DFT results

clean amorphous Al₂O₃, surface O atom (bonded to H and 2 Al; donating an H bond to O; 0.2 Å below the adsorbate-free surface's top heavy atom) beside reacted H2O (split into OH (on Al) and H (on O)), 0.90 nm⁻² coverage by r2SCAN+rVV10 (remark: one small patch, and a learned potential made the glass; other products may be lower) -> r(O-H) 1.00 Å, O-Al bond length (min) 1.80 Å, distance from O to its farthest bonded Al neighbor 1.86 Å, hydrogen-bond distance from the donated H to the O acceptor 1.62 Å
O in place of one Ni atom 2.0 Å below the ferromagnetic Ni(111) surface, O relaxes off the site by r2SCAN+rVV10 on rescaled rev-vdW-DF2 geometries (remark: the same calculation in rev-vdW-DF2 missed its lab check on pure metals; metastable, as the impurity lies over 1 eV lower away from the site) -> reaction energy for replacing one Ni with O, consuming H₂O(g) and forming H₂(g) and ferromagnetic Ni(s) 2.89 eV, energy of segregation from the corresponding site 4.0 Å deep to this site (negative if favorable) -0.12 eV
InGaZnO₄ with an amorphous structure, In atom (bonded to 6 O; 2.85 Å from the defect) at interstitial H (charge +1; as a hydroxyl; nearest metals In at 2.6 Å, In at 2.6 Å, In at 2.8 Å, Ga at 3.3 Å and In at 3.3 Å) by HSE06 on r2SCAN geometries (remark: such values missed their lab check, which had only other elements; a learned potential made the glass) -> C_Q (e²qQ/h) of ¹¹⁵In 231 MHz
free pair of neutral chlorine and zirconium atoms, lowest state identified, atoms colliding head-on, vs. initial relative kinetic energy by scalar-relativistic r2SCAN (remark: not checked against measurements; r2SCAN's free Zr atom has a configuration that isn't the lowest in CCSD(T)) -> closest-approach distance at 1 eV 1.736 Å, closest-approach distance at 3 eV 1.675 Å, closest-approach distance at 10 eV 1.533 Å, closest-approach distance at 30 eV 1.326 Å, closest-approach distance at 100 eV 1.047 Å
N3 Nb4 (I4/mmm), neutral Nb vacancy defect (Vac_{Nb}) by PBEsol on r2SCAN geometries (remark: not checked against measurements) -> formation energy referenced to bulk Nb 2.21 eV
hydroxylated monoclinic HfO2(-111), with 2.3 terminal OH and 2.3 bridging OH per nm², surface Hf atom (bonded to 6 O, and to O of the adsorbate; 1.9 Å below the adsorbate-free surface's top heavy atom; one of 2 alike) beside the adsorbed product of the step Mo(CO)6 → Mo(CO)5* + CO, coverage 0.76 per nm² by r2SCAN ΔSCF on r2SCAN+rVV10 geometries (remark: its lab check passed, but had no case like this; the product may have lower forms; less sure for a transition metal in a compound) -> hafnium 4f7/2 core-electron binding energy shift (ΔCEBE) from the same level in the substrate 0.17 eV, Hf 4f7/2 core-level shift excluding final-state screening, relative to the same line of the substrate 0.16 eV, final-state contribution to the Hf 4f7/2 core-level shift relative to the substrate peak 0.01 eV
pristine TiN (100) facet, C atom (bonded to 3 H and Si; one of 3 alike) of intact adsorbed SiMe3(OMe), 0.86 nm⁻² coverage by RPBE ΔSCF on r2SCAN+rVV10 geometries (remark: its lab check passed, but had no case like this; the hole is probably overscreened in this small cell) -> C 1s BE (vs. EF, one-point calibration to experiment) 285.63 eV
Sc-doped wurtzite GaN with Sc on 50% of cation sites, confined to alternate (0001) planes, fully relaxed Ga₂₄Sc₂₄N₄₈ supercell by r²SCAN (remark: not checked against measurements) -> kt² 8.6 %
HfF4(100) with one added HfF4 unit, ligand transfer F* + SiHCl(CH3)2 → Cl* + SiHF(CH3)2, which hands Cl to the added Hf atom (originally bonded to 6 F), 1.52 nm² cell by RPBE//r2SCAN+rVV10 (remark: not checked against measurements) -> energy of adsorption before the reaction step (negative if bound) 0.02 eV, reaction energy from the separated reactants to the separated products 0.00 eV, ΔE_rxn (separated reactants → adsorbed products, before desorption) -0.07 eV, desorption energy (E_des) of the gas-phase product 0.07 eV
Mo_i in amorphous Nb₂O₅, q = +6, mean over supercells by r²SCAN (remark: a learned potential made the glass) -> Bader charge of Mo in the initial state of the migration 2.81 e, total magnetisation at the starting point of the migration path 0 μB, Mo nearest-neighbor distance before migration 1.69 Å, elastic strain energy of the glass network at the start of migration 13.53 eV
pristine NiAl (110) facet, N atom (bonded to 2 C and Hf; one of 2 alike) of intact adsorbed HfCp(NMe2)3, 1.08 nm⁻² coverage by r2SCAN on r2SCAN+rVV10 geometries -> Q_Bader of N (ground state) -1.29 e, initial-state ΔBE(N 1s) range across like atoms (max − min) 0.20 eV
individual titanium atom on otherwise adsorbate-free W₂N(001) with a tetragonal β-Mo₂N-type lattice by RPBE (remark: the same calculation in r2SCAN+rVV10 missed its lab check on metal adatoms; the adatom is metastable, as it's lower once it enters or rearranges the surface; the surface is metastable, as it has a lower form) -> energy of adsorption from the free atom (negative for stable adsorption) -4.369 eV
attack of OH⁻, accompanied by N(CH₃)₄⁺, that cleaves the Ge–Si bond of GeH₂(SiH₃)-SiH₃ (a molecular model of SiGe) in water, adduct-free direct pathway, 1 M etchant as a preformed complex, 3 added explicit waters by ωB97M-V/SMD//B3LYP-D4 (remark: this method missed its lab check; ωB97M-V's barriers for Ge and SiGe are far above those from measured etch rates) -> ΔG‡ component at 25 °C from the electronic energy in vacuum 34.6 kJ mol⁻¹, solvation part of ΔG_act (continuum model, T = 25 °C) 34.0 kJ mol⁻¹, zero-point energy contribution to the Gibbs free energy of activation at 25 °C -5.7 kJ mol⁻¹, ΔH_therm contribution to ΔG‡(25 °C) 0.6 kJ mol⁻¹, −TΔS contribution to ΔG‡ at 25 °C 51.6 kJ mol⁻¹
W(CO)₆ on β-Si₃N₄(0001) with surface coverages of 6.0 OH/nm² and 6.0 NH/nm², molecular adsorption, coverage 0.67 nm⁻² by r2SCAN+rVV10 (remark: not checked against measurements; the surface is metastable, as it has a lower form) -> Ead (negative values indicate attraction to the surface) -0.66 eV
post-reaction complex in the gas-phase reaction of WF₆ with Si(NH₂)₄ to give W(NH₂)F₅ and SiF(NH₂)₃, singlet; second reactant: a molecular model of an amino group; surface modeled: silicon nitride by ωB97M-V//ωB97X-D3(BJ) (remark: not checked against measurements) -> H − H(separated reactants) at 298 K -80.7 kJ mol⁻¹
Ta impurity at the hcp Ru (101̄3)[12̄10] symmetric tilt GB, on Ru sites, solute coverage 1.5 atoms/nm² by r²SCAN -> nearest-neighbour Ta–Ru spacing (minimum) 2.73 Å, Ta solute Bader net charge 1.41 e, additional expansion perpendicular to the boundary plane vs. the clean boundary 0.03 Å
H₂O adsorbed on H-terminated Ge(100)-(2×1) with one H per dimer atom, molecular adsorption, coverage 0.78 nm⁻² by RPBE-D3//r2SCAN+rVV10 (remark: not checked against measurements) -> Ead (negative values indicate attraction to the surface) -0.21 eV
a free-standing (100) film of 6 cation layers cut from polar orthorhombic (Pca21) Hf0.5Zr0.5O2, polar axis c, Hf and Zr in alternate planes, at +1.5% biaxial strain, bare by r2SCAN on r2SCAN+rVV10 geometries (remark: not checked against measurements) -> energy of the corresponding bulk at the same strain with respect to unstrained monoclinic (P21/c) bulk 69.1 meV per cation
pristine molybdenum (110) substrate, Cl atom (bonded to 3 Mo of the surface; one of 2 alike) of reacted TiCl4 (split into Cl2Ti (on Mo) and 2 × Cl (on Mo)), 0.89 nm⁻² coverage by r2SCAN+rVV10 (remark: other products may be lower) -> min. Cl-Mo bond length (to surface) 2.51 Å, maximum bond length r_max(Cl–Mo_surf) 2.58 Å, height above the topmost non-hydrogen atom of the adsorbate-free surface 1.9 Å
gaseous SnH3(tBu)⁻, doublet, anion of: (tert-butyl)trihydridotin by ωB97X-D3(BJ) (remark: the ion is at best metastable) -> minimum center–ligand bond length r(Sn–H) 1.769 Å, maximum centre-to-ligand Sn–H distance 1.856 Å, centre-to-ligand Sn–C distance 2.373 Å, smallest C–Sn–H bond angle 92 deg, largest C–Sn–H bond angle 171 deg, smallest angle subtended at tin by two bonded hydrogen atoms 94 deg
gas-phase dissociative ionization e⁻ + Ta(NEt)Cl3 → Ta(NEt)Cl2 + Cl⁺ + 2 e⁻ by PBE0-D3(BJ)//ωB97X-D3(BJ) (remark: not checked against measurements) -> thermochemical threshold Eth(0 K) 17.86 eV
polar Pca2₁ phase of ZrO₂ with 6.25 cat.% Ti, (001) film, 0% biaxial strain, Zr₃₀Ti₂O₆₄ SQS cell, homogeneous polarization switching via Pbcm with O crossing the cation planes by HSE06 on r2SCAN+rVV10 geometries -> calculated electronic band gap (at the transition state) 4.75 eV
ZnBr on the (110) surface of tungsten by r2SCAN+rVV10//rev-vdW-DF2 (remark: the same calculation in rev-vdW-DF2 missed its lab check; some starts fell apart, so it may be short-lived) -> formation energy relative to Zn(s), HBr(g) and H₂(g) -2.16 eV
amorphous HfO2 between Ru(0001) electrodes, Hf atom (bonded to 5 O at 2.02 to 2.11 Å and 1 Ru at 2.82 Å; 2.7 Å into the amorphous HfO2 from the electrode's outer plane) in a stack by r2SCAN ΔSCF (remark: atoms' shifts narrowly missed their lab check; one small model of the interface; the stack has a lower, rebuilt form; the shift's zero is unsure by a few tenths of an eV; the frozen core made Hf's shifts 21% too large in test molecules) -> Hf 4f CLS vs. mean BE in a-HfO₂ at 3–5.5 Å from the metal -0.61 eV
As1 Ga1, O at the As position (O_{As}), charge 0, spin 1/2, about C3v symmetry, nucleus: As with 4 Ga at 2.45 to 2.48 Å, 8.33 Å from the atom with the most spin, mean of 6 alike by r2SCAN on HSE06 geometries (remark: this charge is never the stable one) -> ⁷⁵As NQCC 12.7 MHz, Voronoi atomic spin population ρ 0.003 electrons
Ge1 Si3 (P4̄m2), W at the Ge position (W_{Ge}), alloy with ordered site occupancies by HSE06 -> shortest W–Si separation, defect charge -1 2.40 Å, distance of the W atom from the lattice site, charge -1 0.04 Å
Ni(EtCp)2 adsorbed on Ni-terminated δ-Ni2Si(100) (axes b < a < c) by detailed balance with unit sticking on rev-vdW-DF2 (remark: this method missed its lab check on binding energies) -> lg(k_des/s⁻¹) at T = 200 °C -2.2, lg(k_des/s⁻¹) at T = 300 °C 1.6, lg(k_des/s⁻¹) at T = 400 °C 4.2
clean Si(001)-(2×1) with a single substitutional Sn in the top layer, at the nearest equivalent site not directly bonded to the reaction site, reaction GeH4(g) → GeH3* + H* (dissociative adsorption) at the two atoms of one dimer (bare Si and bare Si), 2.36 nm² supercell by transition-state theory on rev-vdW-DF2//r2SCAN+rVV10 (remark: r2SCAN+rVV10 missed its lab check on barriers) -> log10 of the number of barrier crossings per second per free site from the gas at 1 Torr, 400 °C 2.4, log10 of the number of barrier crossings per second per free site from the gas at 1 Torr, 600 °C 2.5, log10 of the number of barrier crossings per second per free site from the gas at 1 Torr, 800 °C 2.7, log10 of the number of barrier crossings per second per free site from the gas at 1 Torr, 1000 °C 2.8, log k (base 10, s⁻¹) referenced to the adsorbed state, T = 400 °C 9.5, log k (base 10, s⁻¹) referenced to the adsorbed state, T = 600 °C 10.1
gas-phase abstraction Cu(acac)2 + CH3 → Cu(CH3C(O)CHC(CH2)O)(acac) + CH4, acac: acetylacetonate by transition-state theory with Eckart tunneling on ωB97M-V//ωB97X-D3(BJ) (remark: not checked against measurements) -> log10 k at 100 °C (high-pressure limit, k in cm³ molecule⁻¹ s⁻¹) -17.6, log10 k at 200 °C (high-pressure limit, k in cm³ molecule⁻¹ s⁻¹) -16.7, log10 k at 300 °C (high-pressure limit, k in cm³ molecule⁻¹ s⁻¹) -16.0, log10 k at 400 °C (high-pressure limit, k in cm³ molecule⁻¹ s⁻¹) -15.4
reaction CO2* → CO* + O* on Si-terminated CoSi2(111) precovered with 3.6 CO per nm², supercell area of 1.12 nm² by harmonic transition-state theory on RPBE//rev-vdW-DF2 -> log10(kf/s⁻¹) at 200 °C 6.8, log10(kf/s⁻¹) at 300 °C 8.1, log10(kf/s⁻¹) at 400 °C 9.0, log10 kb (s⁻¹ per site, unit coverages) at 300 °C 9.8
bare WC(0001), ending in W, reaction Ru(EtCp)2 → C14H17Ru* + H* (by C-H scission; Ru(EtCp)2 = bis(ethylcyclopentadienyl)ruthenium) at a full inhibitor layer of aniline (bound by aniline → C6H6N* + ½ H2; 3.4 per nm²), surface cell area 0.88 nm² by r2SCAN+rVV10 (remark: not checked against measurements; an unconfirmed saddle; other bonds change too) -> ETS relative to the separated reactants 0.52 eV, inhibitor-induced shift in transition-state energy (inhibited minus uninhibited surface, each at its best site) 3.18 eV
decomposition step of surface-bound cyclic CH(O)CH₂CH₂CHCHCH₂CH₂CH to cyclic C(O)CH₂CH₂CHCHCH₂CH₂CH plus adsorbed H on Cu(111) by harmonic transition-state theory on r2SCAN+rVV10//rev-vdW-DF2 (remark: the same calculation in rev-vdW-DF2 missed its lab check on barriers) -> log10(kf/s⁻¹) at 200 °C 8.6, log10(kf/s⁻¹) at 300 °C 9.4, log10(kf/s⁻¹) at 400 °C 10.0, log10 kb (s⁻¹ per site, unit coverages) at 300 °C 4.0